DFT results

r2SCAN run on amorphous Ga2O3, Ga atom (neighbours O at 1.82, 1.83, 1.85 and 1.85 Å; nearest metal Ga at 2.96 Å; 2.15 Å from the defect) at an O vacancy holding one H (charge 0; as H on metal; the missing O was bonded to 3 Ga; nearest metals Ga at 2.2 Å, Ga at 2.4 Å, Ga at 2.6 Å, Ga at 3.1 Å and Ga at 3.3 Å) (remark: not checked against measurements; a learned potential made the glass; this method's Ga and In couplings were 30 to 70% too small in two measured radicals; the isotropic part lacks core polarization; this form is never the stable one in HSE06) finished: a_iso for ⁶⁹Ga = -13.9 MHz, ⁶⁹Ga hyperfine tensor principal component with the smallest absolute value = -13.6 MHz, ⁶⁹Ga hyperfine tensor eigenvalue of second-largest magnitude = -13.9 MHz, gallium-69 principal hyperfine parameter A of largest magnitude = -14.3 MHz
r2SCAN run on amorphous multicomponent oxide with In, Ga and Zn cations in a mole ratio of 1:2:1, Ga atom (neighbours O at 1.90, 1.94, 1.96, 1.99 and 2.09 Å; nearest metal In at 2.87 Å; 3.3 Å from the defect) at interstitial H (charge 0; as H on metal; nearest metals Zn at 1.7 Å, Ga at 2.5 Å, Ga at 2.8 Å, Ga at 2.9 Å and In at 2.9 Å) (remark: a learned potential made the glass; this method's Ga and In couplings were 30 to 70% too small in two measured radicals; the isotropic part lacks core polarization; this form is never the stable one in HSE06) finished: a_iso for ⁶⁹Ga = -20.5 MHz, ⁶⁹Ga hyperfine tensor principal component with the smallest absolute value = -19.2 MHz, ⁶⁹Ga hyperfine tensor eigenvalue of second-largest magnitude = -21.0 MHz, gallium-69 principal hyperfine parameter A of largest magnitude = -21.3 MHz
LAK on r2SCAN geometries run on amorphous In-Ga oxide (In:Ga = 1:5), Ga atom (neighbours O at 1.77, 1.84 and 1.93 Å; nearest metal Ga at 2.82 Å; 1.97 Å from the defect) with the most spin in its sphere at an O vacancy (charge +1; the missing O was bonded to 1 In and 2 Ga; nearest metals Ga at 1.5 Å, Ga at 2.0 Å, In at 2.5 Å, Ga at 3.3 Å and Ga at 3.6 Å) (remark: not checked against measurements; a learned potential made the glass; the isotropic part lacks core polarization; this form is never the stable one in HSE06) finished: a_iso for ⁶⁹Ga = 1233 MHz, ⁶⁹Ga hyperfine tensor principal component with the smallest absolute value = 1167 MHz, ⁶⁹Ga hyperfine tensor eigenvalue of second-largest magnitude = 1168 MHz, gallium-69 principal hyperfine parameter A of largest magnitude = 1364 MHz
r2SCAN run on amorphous In-Ga-Zn oxide (In:Ga:Zn = 1:3:2), Ga atom (neighbours O at 1.80, 1.87 and 1.90 Å; H at 1.64 Å; nearest metal Ga at 2.98 Å; 1.64 Å from the defect) at an O vacancy holding one H (charge 0; as H on metal; the missing O was bonded to 3 Ga; nearest metals Ga at 1.8 Å, Ga at 1.8 Å, Ga at 2.0 Å, Ga at 3.5 Å and Zn at 3.5 Å) (remark: not checked against measurements; a learned potential made the glass; it may ionize in a larger cell; this method's Ga and In couplings were 30 to 70% too small in two measured radicals; the isotropic part lacks core polarization; this form is never the stable one in HSE06) finished: a_iso for ⁶⁹Ga = 838 MHz, ⁶⁹Ga hyperfine tensor principal component with the smallest absolute value = 802 MHz, ⁶⁹Ga hyperfine tensor eigenvalue of second-largest magnitude = 804 MHz, gallium-69 principal hyperfine parameter A of largest magnitude = 909 MHz
LAK on r2SCAN geometries run on amorphous multicomponent oxide with In, Ga and Zn cations in a mole ratio of 1:3:6, Ga atom (neighbours O at 1.90, 1.93, 1.97, 2.00 and 2.13 Å; H at 1.78 Å; nearest metal Ga at 2.75 Å; 1.78 Å from the defect) at interstitial H (charge 0; as H on metal; nearest metals Ga at 1.8 Å, Ga at 2.5 Å, Zn at 2.7 Å, Zn at 3.1 Å and Zn at 3.3 Å) (remark: a learned potential made the glass; the isotropic part lacks core polarization; this form is never the stable one in HSE06) finished: a_iso for ⁶⁹Ga = -291 MHz, ⁶⁹Ga hyperfine tensor principal component with the smallest absolute value = -261 MHz, ⁶⁹Ga hyperfine tensor eigenvalue of second-largest magnitude = -303 MHz, gallium-69 principal hyperfine parameter A of largest magnitude = -308 MHz
r2SCAN run on amorphous oxide of Ga and Zn in the atomic ratio 1:5, Ga atom (neighbours O at 1.83, 1.86, 1.86 and 1.89 Å; nearest metal Zn at 2.91 Å; 5.05 Å from the defect) at an O vacancy (charge +1; the missing O was bonded to 4 Zn; nearest metals Zn at 1.8 Å, Zn at 2.3 Å, Zn at 2.5 Å, Zn at 2.7 Å and Zn at 3.1 Å) (remark: not checked against measurements; a learned potential made the glass; it may ionize in a larger cell; this method's Ga and In couplings were 30 to 70% too small in two measured radicals; the isotropic part lacks core polarization; this form is never the stable one in HSE06) finished: a_iso for ⁶⁹Ga = 92.6 MHz, ⁶⁹Ga hyperfine tensor principal component with the smallest absolute value = 89.6 MHz, ⁶⁹Ga hyperfine tensor eigenvalue of second-largest magnitude = 89.8 MHz, gallium-69 principal hyperfine parameter A of largest magnitude = 98.5 MHz
r2SCAN run on amorphous multicomponent oxide with In, Ga and Zn cations in a mole ratio of 1:1:2, Ga atom (neighbours O at 1.83, 1.84 and 1.97 Å; H at 1.61 Å; nearest metal Zn at 2.93 Å; 1.61 Å from the defect) at an O vacancy holding one H (charge 0; as H on metal; the missing O was bonded to 1 In, 1 Ga and 2 Zn; nearest metals Ga at 1.8 Å, Zn at 2.3 Å, In at 2.5 Å, Zn at 2.5 Å and Ga at 3.4 Å) (remark: not checked against measurements; a learned potential made the glass; this method's Ga and In couplings were 30 to 70% too small in two measured radicals; the isotropic part lacks core polarization; this form is never the stable one in HSE06) finished: a_iso for ⁶⁹Ga = 353 MHz, ⁶⁹Ga hyperfine tensor principal component with the smallest absolute value = 336 MHz, ⁶⁹Ga hyperfine tensor eigenvalue of second-largest magnitude = 337 MHz, gallium-69 principal hyperfine parameter A of largest magnitude = 386 MHz
r2SCAN run on amorphous oxide of Ga and Zn in the atomic ratio 2:1, Ga atom (neighbours O at 1.85, 1.87, 1.92 and 1.97 Å; nearest metal Ga at 2.92 Å; 2.21 Å from the defect) at an O vacancy (charge +1; the missing O was bonded to 3 Ga; nearest metals Ga at 1.6 Å, Ga at 1.9 Å, Ga at 2.2 Å, Zn at 3.4 Å and Ga at 3.5 Å) (remark: not checked against measurements; a learned potential made the glass; this method's Ga and In couplings were 30 to 70% too small in two measured radicals; the isotropic part lacks core polarization; this form is never the stable one in HSE06) finished: a_iso for ⁶⁹Ga = 20.6 MHz, ⁶⁹Ga hyperfine tensor principal component with the smallest absolute value = 12.6 MHz, ⁶⁹Ga hyperfine tensor eigenvalue of second-largest magnitude = 14.1 MHz, gallium-69 principal hyperfine parameter A of largest magnitude = 35.0 MHz
r2SCAN run on a-InGaZnO4 obtained at a quenching rate of 3 K ps⁻¹, Ga atom (neighbours O at 1.84, 1.85, 1.85 and 1.88 Å; nearest metal Zn at 2.92 Å; 2.62 Å from the defect) at interstitial H (charge 0; as H on metal; nearest metals Zn at 1.7 Å, Ga at 2.1 Å, Ga at 2.6 Å, In at 2.9 Å and In at 3.3 Å) (remark: a learned potential made the glass; the structure isn't a minimum in HSE06; this method's Ga and In couplings were 30 to 70% too small in two measured radicals; the isotropic part lacks core polarization; this form is never the stable one in HSE06) finished: a_iso for ⁶⁹Ga = -30.2 MHz, ⁶⁹Ga hyperfine tensor principal component with the smallest absolute value = -29.3 MHz, ⁶⁹Ga hyperfine tensor eigenvalue of second-largest magnitude = -30.5 MHz, gallium-69 principal hyperfine parameter A of largest magnitude = -30.7 MHz
LAK on r2SCAN geometries run on amorphous Ga-Zn oxide (Ga:Zn = 5:1), Ga atom (neighbours O at 1.82, 1.91 and 1.96 Å; nearest metal Ga at 3.10 Å; 2.02 Å from the defect) with the most spin in its sphere at an O vacancy holding one H (charge 0; as H on metal; the missing O was bonded to 3 Ga; nearest metals Ga at 1.8 Å, Ga at 2.0 Å, Ga at 2.1 Å, Ga at 3.2 Å and Ga at 3.4 Å) (remark: not checked against measurements; a learned potential made the glass; it may ionize in a larger cell; the isotropic part lacks core polarization; this form is never the stable one in HSE06) finished: a_iso for ⁶⁹Ga = 4760 MHz, ⁶⁹Ga hyperfine tensor principal component with the smallest absolute value = 4687 MHz, ⁶⁹Ga hyperfine tensor eigenvalue of second-largest magnitude = 4689 MHz, gallium-69 principal hyperfine parameter A of largest magnitude = 4906 MHz
HSE06 on r2SCAN geometries run on amorphous multicomponent oxide with In, Ga and Zn cations in a mole ratio of 1:1:4, Ga atom (neighbours O at 1.79, 1.87, 1.87 and 1.90 Å; nearest metal Ga at 3.03 Å; 4.38 Å from the defect) at an O vacancy (charge +1; the missing O was bonded to 1 In, 1 Ga and 2 Zn; nearest metals Ga at 1.8 Å, Zn at 2.2 Å, In at 2.5 Å, Zn at 2.6 Å and Zn at 3.2 Å) (remark: not checked against measurements; a learned potential made the glass; this method's Ga and In couplings were 30 to 70% too small in two measured radicals; the isotropic part lacks core polarization; this form is never the stable one in HSE06) finished: a_iso for ⁶⁹Ga = 105 MHz, ⁶⁹Ga hyperfine tensor principal component with the smallest absolute value = 100 MHz, ⁶⁹Ga hyperfine tensor eigenvalue of second-largest magnitude = 100 MHz, gallium-69 principal hyperfine parameter A of largest magnitude = 115 MHz
LAK on r2SCAN geometries run on amorphous multicomponent oxide with In, Ga and Zn cations in a mole ratio of 4:2:3, Ga atom (neighbours O at 1.90, 1.91, 1.92, 1.95 and 2.12 Å; nearest metal In at 3.16 Å; 4.94 Å from the defect) at an O vacancy (charge +1; the missing O was bonded to 1 In, 1 Ga and 1 Zn; nearest metals Ga at 1.7 Å, Zn at 1.9 Å, In at 2.1 Å, In at 3.2 Å and Ga at 3.3 Å) (remark: not checked against measurements; a learned potential made the glass; the isotropic part lacks core polarization; this form is never the stable one in HSE06) finished: a_iso for ⁶⁹Ga = 42.4 MHz, ⁶⁹Ga hyperfine tensor principal component with the smallest absolute value = 40.6 MHz, ⁶⁹Ga hyperfine tensor eigenvalue of second-largest magnitude = 41.0 MHz, gallium-69 principal hyperfine parameter A of largest magnitude = 45.8 MHz
HSE06 on r2SCAN geometries run on amorphous In-Ga-Zn oxide (In:Ga:Zn = 1:4:1), Ga atom (neighbours O at 1.84, 1.86, 1.86 and 1.87 Å; nearest metal Ga at 3.06 Å; 4.41 Å from the defect) at an O vacancy (charge +1; the missing O was bonded to 1 In and 2 Ga; nearest metals In at 1.6 Å, Ga at 2.6 Å, Ga at 3.1 Å, Zn at 3.3 Å and Ga at 3.4 Å) (remark: not checked against measurements; a learned potential made the glass; this method's Ga and In couplings were 30 to 70% too small in two measured radicals; the isotropic part lacks core polarization; this form is never the stable one in HSE06) finished: a_iso for ⁶⁹Ga = 45.2 MHz, ⁶⁹Ga hyperfine tensor principal component with the smallest absolute value = 43.6 MHz, ⁶⁹Ga hyperfine tensor eigenvalue of second-largest magnitude = 43.9 MHz, gallium-69 principal hyperfine parameter A of largest magnitude = 48.2 MHz
LAK on r2SCAN geometries run on amorphous oxide of Ga and Zn in the atomic ratio 1:2, Ga atom (neighbours O at 1.79, 1.83 and 1.85 Å; nearest metal Ga at 2.88 Å; 1.65 Å from the defect) at an O vacancy (charge +1; the missing O was bonded to 3 Ga; nearest metals Ga at 1.6 Å, Ga at 1.9 Å, Ga at 2.4 Å, Zn at 3.5 Å and Zn at 3.7 Å) (remark: not checked against measurements; a learned potential made the glass; the isotropic part lacks core polarization; this form is never the stable one in HSE06) finished: a_iso for ⁶⁹Ga = 875 MHz, ⁶⁹Ga hyperfine tensor principal component with the smallest absolute value = 816 MHz, ⁶⁹Ga hyperfine tensor eigenvalue of second-largest magnitude = 821 MHz, gallium-69 principal hyperfine parameter A of largest magnitude = 988 MHz
LAK on r2SCAN geometries run on amorphous oxide of Ga and Zn in the atomic ratio 1:1, Ga atom (neighbours O at 1.81, 1.84, 1.84 and 1.85 Å; nearest metal Ga at 2.97 Å; 3.82 Å from the defect) at an O vacancy (charge +1; the missing O was bonded to 2 Ga and 1 Zn; nearest metals Ga at 1.8 Å, Ga at 1.9 Å, Zn at 2.6 Å, Ga at 3.5 Å and Ga at 3.8 Å) (remark: not checked against measurements; a learned potential made the glass; the isotropic part lacks core polarization; this form is never the stable one in HSE06) finished: a_iso for ⁶⁹Ga = -19.2 MHz, ⁶⁹Ga hyperfine tensor principal component with the smallest absolute value = -18.6 MHz, ⁶⁹Ga hyperfine tensor eigenvalue of second-largest magnitude = -19.2 MHz, gallium-69 principal hyperfine parameter A of largest magnitude = -19.7 MHz
HSE06 on r2SCAN geometries run on amorphous oxide of In and Ga in the atomic ratio 1:2, Ga atom (neighbours O at 1.81, 1.94, 1.94 and 2.07 Å; nearest metal Ga at 2.91 Å; 2.08 Å from the defect) at an O vacancy (charge +1; the missing O was bonded to 3 Ga; nearest metals Ga at 2.0 Å, Ga at 2.1 Å, Ga at 2.4 Å, Ga at 2.8 Å and Ga at 3.3 Å) (remark: not checked against measurements; a learned potential made the glass; this method's Ga and In couplings were 30 to 70% too small in two measured radicals; the isotropic part lacks core polarization; this form is never the stable one in HSE06) finished: a_iso for ⁶⁹Ga = 558 MHz, ⁶⁹Ga hyperfine tensor principal component with the smallest absolute value = 538 MHz, ⁶⁹Ga hyperfine tensor eigenvalue of second-largest magnitude = 539 MHz, gallium-69 principal hyperfine parameter A of largest magnitude = 598 MHz
HSE06 on r2SCAN geometries run on amorphous oxide of In and Ga in the atomic ratio 1:1, Ga atom (neighbours O at 1.86, 1.87, 1.90, 1.94 and 2.22 Å; nearest metal Ga at 3.15 Å; 4.26 Å from the defect) at an O vacancy holding one H (charge 0; as H on metal; the missing O was bonded to 3 In; nearest metals In at 1.9 Å, In at 2.1 Å, Ga at 3.2 Å, In at 3.3 Å and In at 3.5 Å) (remark: not checked against measurements; a learned potential made the glass; it may ionize in a larger cell; this method's Ga and In couplings were 30 to 70% too small in two measured radicals; the isotropic part lacks core polarization; this form is never the stable one in HSE06) finished: a_iso for ⁶⁹Ga = 104 MHz, ⁶⁹Ga hyperfine tensor principal component with the smallest absolute value = 99.0 MHz, ⁶⁹Ga hyperfine tensor eigenvalue of second-largest magnitude = 100 MHz, gallium-69 principal hyperfine parameter A of largest magnitude = 112 MHz
HSE06 on r2SCAN geometries run on amorphous multicomponent oxide with In, Ga and Zn cations in a mole ratio of 2:1:3, Ga atom (neighbours O at 1.78, 1.84 and 1.91 Å; nearest metal In at 3.01 Å; 2.72 Å from the defect) with the most spin in its sphere at an O vacancy (charge +1; the missing O was bonded to 2 In, 1 Ga and 1 Zn; nearest metals In at 2.4 Å, In at 2.4 Å, Zn at 2.5 Å, Ga at 2.7 Å and Ga at 3.2 Å) (remark: not checked against measurements; a learned potential made the glass; it may ionize in a larger cell; this method's Ga and In couplings were 30 to 70% too small in two measured radicals; the isotropic part lacks core polarization; this form is never the stable one in HSE06) finished: a_iso for ⁶⁹Ga = 838 MHz, ⁶⁹Ga hyperfine tensor principal component with the smallest absolute value = 791 MHz, ⁶⁹Ga hyperfine tensor eigenvalue of second-largest magnitude = 798 MHz, gallium-69 principal hyperfine parameter A of largest magnitude = 926 MHz